Calculated properties

amorphous In-Ga-Zn oxide (In:Ga:Zn = 2:1:1), In atom (bonded to 6 O; 3.79 Å from the defect) at an O vacancy with one H 2.6 Å away (charge -1; as H on metal; the missing O was bonded to 1 In, 1 Ga and 2 Zn; the metals nearest to the vacant site are Ga at 1.6 Å, In at 1.7 Å, Zn at 2.2 Å, Zn at 2.3 Å and Zn at 3.6 Å)
functional: LAK on r2SCAN geometries
remark: such values missed their lab check, which had only other elements; a learned potential made the glass; metals trap two of the electrons, and in HSE06 such forms are almost never as stable as charge +1
quadrupole coupling C_Q of ¹¹⁵In: -160 MHz

bare (0001)-oriented cobalt surface, surface Co atom (bonded to 9 Co, and to C of the adsorbate; 0.1 Å above the adsorbate-free surface's top heavy atom; one of 3 alike) beside reacted COS (split into CO (on Co) and S (on Co)), coverage = 1.19/nm2
functional: PBEsol ΔSCF on r2SCAN+rVV10 geometries
remark: its lab check passed, but had no case like this; its calibration, in a metal, may not carry over; other products may be lower; about the mean of a spin-split line
core-level Co 2p3/2 binding energy (from the Fermi level, calibrated to one measured line): 778.21 eV

Ni at the bcc Mo Σ11 (332)[1$\bar{1}$0] symmetric tilt boundary, solute swapped for a Mo atom 0.7 Å from the plane of the boundary, one per 0.93 nm² of boundary area
functional: r²SCAN
remark: this method missed its lab check
segregation energy from a substitutional site in bulk Mo (negative if bound): -1.54 eV

Sc(MeCp)3 adsorbed on Al/Sc-terminated Al3Sc(111) precovered with 6.9 CH3 per nm², simulation cell of 2.03 nm² in the surface plane
functional: RPBE//rev-vdW-DF2
remark: the same calculation in rev-vdW-DF2 missed its lab check on clean surfaces
adsorption energy (negative if bound): 0.39 eV

Ar at the coincidence boundary between Mo (110) and TiN (001), 0.84 nm² of interface per solute atom, surface cell ratio 12:10, relative rotation 26.2°, residual TiN strain -1.9% / -4.1%
functional: RPBE
remark: the same calculation in r2SCAN missed its lab check; an idealized interface, with no sites tried inside the TiN; the fracture surfaces are metastable
Rice-Wang change in the work of separation per solute atom (negative if embrittling) (solute on the Mo fracture surface): -5.09 eV

α-GaN, Ca$_\text{Ga}$-Mn$_\text{Ga}$ complex, charge +1, spin 1, about Cs symmetry, nucleus: Ga with 4 N at 1.91 to 2.02 Å, 3.25 Å from the atom with the most spin, mean of 2 alike
functional: DD-PBE0 on HSE06 geometries
quadrupole coupling eQVzz/h of ⁶⁹Ga: 31.6 MHz
net spin on the atom (in its Voronoi cell): 0.010 electrons

WOCl4 adsorbed on Si-terminated tetragonal WSi2(112) precovered with 12.1 O per nm², 1.24 nm² cell
functional: RPBE//rev-vdW-DF2
remark: may include a further rebuilding of the surface; a rough estimate, and no saddle
energy to press the molecule through the layer, relative to the gas: 2.50 eV

α-quartz SiO$_{2}$ (space group P3$_{2}$21), B$_\text{Si}$-K$_\text{i}$ complex, charge +1, spin 1/2, about C1 symmetry, nucleus: O with 2 Si at 1.60 to 1.62 Å, 2.48 Å from the atom with the most spin
functional: r2SCAN on HSE06 geometries
quadrupole coupling eQVzz/h of ¹⁷O: -4.53 MHz
net spin on the atom (in its Voronoi cell): 0.076 electrons

amorphous InGaZnO$_{4}$ slab bearing 6.9 OH per square nanometer of surface, band of the O-H stretch of OH bonded to Ga and Ti (one mode per cell) at the reacting site after the step O-H* + TiCl4 → O-TiCl3* + HCl, lateral cell size 1.2 nm²
functional: r2SCAN+rVV10
remark: not checked against measurements; one small patch, and a learned potential made the glass; the product may have lower forms
infrared intensity (per cell, field normal to the surface): 28 km/mol

BN (space group F-43m), Be on B's site next to C on N's site, in its lowest form at each charge
functional: HSE
remark: not checked against measurements
change in formation energy at a hydrostatic volume change of -1.5% (charge -1, Fermi level at the valence band top): 181 meV
change in formation energy at a hydrostatic volume change of +1.5% (charge -1, Fermi level at the valence band top): -181 meV
change in formation energy at -2% biaxial strain in the (001) plane in the most favourable orientation (charge -1, Fermi level at the valence band top): 243 meV
change in formation energy at +2% biaxial strain in the (001) plane in the most favourable orientation (charge -1, Fermi level at the valence band top): -581 meV
change in formation energy at -1% strain under uniaxial stress along [110] in the most favourable orientation (charge -1, Fermi level at the valence band top): 14 meV
change in formation energy at +1% strain under uniaxial stress along [110] in the most favourable orientation (charge -1, Fermi level at the valence band top): -164 meV

Mg+Sn co-substituted rocksalt GaN (cation-site fractions: 16.7% Mg, 16.7% Sn), stress-free, Ga$_{32}$Mg$_{8}$Sn$_{8}$N$_{48}$ SQS supercell, one configuration
functional: r2SCAN+rVV10
effective coordination number of Ga: 5.8
mean bond length of Ga: 2.121 Å
effective coordination number of Sn: 6.0
mean bond length of Sn: 2.164 Å
effective coordination number of Mg: 5.9
mean bond length of Mg: 2.201 Å

Cu (space group Fm-3m), cleavage through a sheet of Mn on Cu sites in the (111) plane, 18.09 Mn per nm² or 1 per primitive cell of the plane, neutral cell, cut between atomic planes 2.06 Å apart
functional: r²SCAN
remark: not checked against measurements
relaxed work of separation (both faces together): 3.41 J/m²

isolated Ca atom on substrate-free 1T-HfSe$_{2}$ single layer with a cross-layer Se vacancy pair on nearest-neighbour top and bottom sites
functional: rev-vdW-DF2 on r2SCAN+rVV10 geometries
remark: the same calculation in r2SCAN+rVV10 missed its lab check; the empty opening is metastable
binding energy (at its deepest site, against the free atom, positive if bound): 2.76 eV
energy relative to an adatom on the pristine sheet (at its deepest site): 0.47 eV

the aqueous cleavage of the Si-Si bond of SiHF2-SiH3 (a cluster model of silicon) by F⁻ with NH4⁺, 3 further explicit waters, etchant at 1 mol/L, its parts already together, associative path
functional: r2SCAN-D4/SMD//B3LYP-D4
remark: this method missed its lab check
Gibbs energy of the reactant complex relative to the separated reactants (25 °C): 19.7 kJ/mol
Gibbs energy of the first transition state relative to the separated reactants (Si-F forms and Si-O forms, 25 °C): 52.4 kJ/mol
Gibbs energy of the first intermediate relative to the separated reactants (adduct, 25 °C): 15.3 kJ/mol
Gibbs energy of the second transition state relative to the separated reactants (Si-Si breaks, 25 °C): 53.2 kJ/mol
Gibbs energy of the second intermediate relative to the separated reactants (with the bond broken and a new group on the center, 25 °C): 29.2 kJ/mol
Gibbs energy of the product complex relative to the separated reactants (25 °C): -131.0 kJ/mol

β-Ga2O3 (space group C2/m), Zn on Ga's site, on the Ga site with 4 O neighbours at a mean 1.84 Å, net spin 2 μB at charge +1 and 1 μB at charge 0, in a metastable form at charge 0
functional: DD-r2SCAN
remark: from an extrapolated curve; such barriers missed their lab check, and real ones can be far lower
classical capture barrier from the configuration-coordinate curves (electron capture at charge +1): 1.10 eV

a-In-Ga-O (cation ratio In:Ga = 1:1), O atom (bonded to 2 In and 2 Ga; 3.42 Å from the defect) at interstitial H (charge +1; as a hydroxyl; nearest metals In at 2.4 Å, Ga at 2.4 Å, Ga at 2.5 Å, In at 2.6 Å and In at 3.8 Å)
functional: LAK on r2SCAN geometries
remark: such values missed their lab check; a learned potential made the glass
quadrupole coupling C_Q of ¹⁷O: 3.10 MHz

Si dangling bond with one O and two C back-bonds close to the interface between a SiO$_{2}$ overlayer and 3C-SiC(001), 0.8 Å into the 3C-SiC from interface 1, total charge 0, reaction: Si• + HF → Si-F + H
functional: HISS + transition-state theory with a kT/h prefactor
remark: one path at one site in one model; the released atom ends up bonded, not free; not checked against measurements
log10 of the zero-point-corrected forward rate per second (at 125 °C): -6.3
log10 of the zero-point-corrected forward rate per second (at 400 °C): 1.8

monoclinic ZrO$_{2}$, Sc$_\text{Zr}$, charge +1, spin 1, about C1 symmetry, nucleus: O with 3 Zr at 2.06 to 2.14 Å, 2.73 Å from the atom with the most spin
functional: DD-PBE0 on HSE06 geometries
remark: a lower, rearranged state exists
isotropic ¹⁷O hyperfine coupling a: -2.16 MHz
axial ¹⁷O hyperfine coupling b (A∥ = a + 2b): -3.65 MHz
quadrupole coupling eQVzz/h of ¹⁷O: 0.78 MHz
net spin on the atom (in its Voronoi cell): 0.040 electrons

HfZrO4 (space group Pc), F on O's site next to Y on Hf's site, polar orthorhombic phase, Hf and Zr in alternate (001) planes, charge -1, spin 1/2, on the O site with 1 Hf and 2 Zr at a mean 2.11 Å, about C1 symmetry, nucleus: Zr with 6 O at 2.11 to 2.39 Å and 1 F at 2.18 Å, with the most spin
functional: DD-PBE0 on HSE06 geometries
remark: hardly checked against measurements for such a metal; this charge is never the stable one; much of the isotropic part may be the PAW potential's error; the isotropic part is numerically unsure by about 3 MHz; the orbital term is left out, and may be large; the isotropic part lacks core polarization
isotropic ⁹¹Zr hyperfine coupling a: 76.9 MHz

ScAl (space group Pm-3m), Be migration by the vacancy mechanism, on Sc's site, paired with a vacancy of Sc
functional: optB86b-vdW on r2SCAN geometries
remark: the same calculation in r2SCAN missed its lab check; the whole cell distorts, so it may depend on the cell's size; may not be converged with the cell's size; an upper bound
activation energy of diffusion at a fixed vacancy concentration: 1.35 eV

a-InGaZnO (In:Ga:Zn = 4:1:1), O atom (bonded to 2 In, 1 Ga and 1 Zn; 2.90 Å from the defect) at interstitial H (charge +1; as a hydroxyl; nearest metals In at 2.5 Å, In at 2.6 Å, In at 2.6 Å, In at 2.7 Å and Ga at 2.8 Å)
functional: r²SCAN
remark: such values missed their lab check; a learned potential made the glass
quadrupole coupling C_Q of ¹⁷O: -2.04 MHz
field-gradient asymmetry η: 0.32

reaction Ni(cyclo[CCHCHCHCH])(NO)* → Ni(NO)* + cyclo[CCHCHCHCH]* on Ni/Si-terminated NiSi(010) (axes b < a < c)
functional: rev-vdW-DF2
Ni-C distance in the transition state (breaking bond): 3.20 Å
magnitude of the transition state's imaginary frequency (rigid slab): 35 cm-1
net Bader charge on the adsorbate in the transition state: -2.94 e
zero-point correction to the forward barrier: 0.01 eV

t-Hf$_{0.5}$Zr$_{0.5}$O$_{2}$ (space group P42/nmc) with 3.12% Sr on cation sites, 1.56% compensating V_O and 3.12% uncompensated V_O, each per O site, stress-free, Zr$_{16}$Hf$_{15}$SrO$_{61}$ SQS supercell, one configuration
functional: r2SCAN+rVV10
remark: the tetragonal cell is distorted, and is tetragonal only on average
effective coordination number of O: 3.4
mean bond length of O: 2.146 Å

a-InGaZnO (In:Ga:Zn = 2:1:3), O atom (bonded to 2 In, 1 Ga and 1 Zn; 3.72 Å from the defect) at interstitial H (charge -1; as a hydroxyl; nearest metals In at 2.5 Å, In at 2.5 Å, Zn at 2.9 Å, In at 2.9 Å and Zn at 3.0 Å)
functional: r²SCAN
remark: not checked against measurements; a learned potential made the glass; metals trap two of the electrons, and in HSE06 such forms are almost never as stable as charge +1; includes a lasting rearrangement of the glass; without the cell's charged background, about 0.2 eV higher per unit of positive charge; with the core hole its sign may differ
initial-state O 1s binding-energy shift (relative to its element's mean in the defect-free film): 0.30 eV
initial-state O 1s binding-energy shift (relative to the same atom without the defect): -0.09 eV

a-InGaZnO (In:Ga:Zn = 5:1:3), O atom (bonded to 1 In, 1 Ga and 2 Zn; to 1 Ga and 2 Zn without the defect; 2.92 Å from the defect) at an O vacancy holding two H (charge +2; as one H on metal and a hydroxyl; the missing O was bonded to 2 In and 2 Zn; nearest metals In at 1.9 Å, Zn at 2.1 Å, Zn at 2.2 Å, In at 2.6 Å and Zn at 3.7 Å)
functional: LAK on r2SCAN geometries
remark: such values missed their lab check; a learned potential made the glass
quadrupole coupling C_Q of ¹⁷O: 3.58 MHz

ZnEt2 adsorbed on Ge(110), with one H on each top Ge atom, molecular adsorbate, areal density 0.74 nm⁻²
functional: r2SCAN+rVV10
deformation energy of the surface: 0.01 eV
deformation energy of the adsorbate: 0.01 eV
interaction energy of the deformed adsorbate and surface: -0.48 eV
nonlocal dispersion term of the adsorption energy: -0.29 eV

bare GaN(000$\bar{1}$)-2×2 surface with Ga adatoms, neutral Sb atom on N's site, 1.05 nm² slab cell
functional: HSE06-D3(BJ)//r2SCAN+rVV10
remark: r2SCAN+rVV10 missed its lab check
segregation energy from the fifth atomic layer to the top atomic layer (a site that bears an adatom) (negative if favourable): -4.66 eV
segregation energy from the fifth atomic layer to the top atomic layer (a threefold site) (negative if favourable): -4.12 eV
segregation energy from the fifth atomic layer to the third atomic layer (negative if favourable): -2.40 eV

WC (space group P$\bar{6}$m2), freestanding 1.28 nm (0001) film, conduction along [11$\bar{2}$0] at 300 K, decomposed by atomic-sphere projection, ordered array of 6.8 nitrogen adatoms per nm² on the upper face of 9 atomic layers ending in tungsten on both sides
functional: r²SCAN
share of the ballistic conductance (on the adsorbed N): 6.4 %
share of the ballistic conductance (layer 1 from the top, W): 30.2 %
share of the ballistic conductance (layer 2 from the top, C): 2.7 %
share of the ballistic conductance (layer 3 from the top, W): 10.3 %
share of the ballistic conductance (layer 4 from the top, C): 1.4 %
share of the ballistic conductance (layer 5 from the top, W): 9.2 %

hydroxylated (111) surface of bixbyite-type Y$_{2}$O$_{3}$ with a bridging OH coverage of 3.1 nm⁻², C atom (in C3H9Si; bonded to 3 H and Si; C-Si 1.88 Å) of reacted SiMe3Cl (split into C3H9Si (on O) and Cl (on Y)), coverage = 0.52/nm2
functional: HSE06 ΔSCF on r2SCAN+rVV10 geometries
remark: not checked against measurements; other products may be lower
core-level C 1s binding-energy shift (relative to C bonded to 3 H and Si in gaseous SiMe3Cl): -1.50 eV

Bi_2 cluster on a 1T-PtSe$_{2}$ monolayer, minimum-energy piled-up or vertical arrangement
functional: r2SCAN+rVV10
shortest Bi-Bi distance within the cluster: 2.69 Å
shortest distance to a surface Se atom: 3.40 Å
net Bader charge on the cluster: 0.15 e
net Hirshfeld spin moment on the cluster: 0.2 μB
adhesion energy against the free cluster frozen in this shape (positive if bound): 0.40 eV

NiSi$_{2}$ (space group Fm$\bar{3}$m), cubic fluorite phase, [110] tensile loading, zero lateral and shear stresses
functional: r²SCAN
true tensile stress (at 15% tensile strain): 18.8 GPa

HCOO adsorbed on Ru(0001) precovered with 1.3 cod per nm², 1.59 nm² cell, cod: 1,5-cyclooctadiene
functional: rev-vdW-DF2
shortest bond from adsorbate O to surface Ru: 2.13 Å
longest O-C bond length within the adsorbate: 1.27 Å
C-H bond length within the adsorbate: 1.11 Å